DFT results

Q: What does RPBE give for diffusion of the interstitial O along the (211) twin boundary in C11b WSi2 (remark: not checked against measurements)?
A: The segregation energy referenced to the identical defect in bulk WSi$_{2}$ (negative values favor segregation) is -2.12 eV.